Calculated properties

With PBE, we obtain for monoclinic MgPbGe2N4 in #8 (at a pressure of 8 GPa) (remark: doubtful) a direction-averaged hole mass mh (harmonic mean) of 0.673 m₀.
Calculations on monoclinic SnSi5Ge6 in #5 (uniaxial [010] strain of +3%, laterally clamped) with PBEsol yield a direction-averaged hole mass mh (harmonic mean) of 0.094 m₀ and a stress along the uniaxial loading direction (positive for tension) of 3.679 GPa.
With WC, we obtain for monoclinic Zn2SO in #8 (+3% [001]/[100] shear strain) a direction-averaged hole mass mh (harmonic mean) of 0.430 m₀.
Measurements on unstrained SiC (6H, P63mc) find a hole mass of 1 m_e (single overall value). With GLLB-SC, we obtain for 6H-silicon carbide (+1% strain applied along the [11-20] axis) a direction-averaged hole mass mh (harmonic mean) of 0.612 m₀.
Calculations on ScNbO4 in Cmmm (+3.6% shear strain between [100] and [001]) with SCAN yield a direction-averaged hole mass mh (harmonic mean) of 2.042 m₀, an E(ε) − E(0) of 6.465 meV per atom and a shear stress of 4.847 GPa.
Calculations on cubic hafnium silicate in #216 with PBE (remark: doubtful) yield a direction-averaged hole mass mh (harmonic mean) of 2.003 m₀.
With PBE, we obtain for a two-dimensional crystal of AgP2BiSe6 (+1.5% in-plane biaxial strain) (remark: doubtful) a direction-averaged hole mass mh (harmonic mean) of 0.703 m₀.
With PBE, we obtain for rhombohedral SrSnHfZrO6 in #160 (remark: doubtful) a direction-averaged hole mass mh (harmonic mean) of 1.273 m₀.
Calculations on GeSiO4 in F-43m (on the lattice of SnSiO4) with r2SCAN (remark: doubtful) yield a direction-averaged hole mass mh (harmonic mean) of 1.829 m₀.
With r²SCAN+D3(BJ), we obtain for tetragonal Mg3Ga2O5Cl2 in #139 a direction-averaged hole mass mh (harmonic mean) of 1.336 m₀.
Calculations on tetragonal HfTiZr2O8 in #121 ((100) biaxial strain, ε = +3%) with PBE yield a direction-averaged hole mass mh (harmonic mean) of 1.751 m₀.
With PBE+D4, we obtain for monoclinic Zn2GaAl3O8 in #8 (-4.5% (010) biaxial strain, out-of-plane dimension fixed) (remark: doubtful) a direction-averaged hole mass mh (harmonic mean) of 1.601 m₀.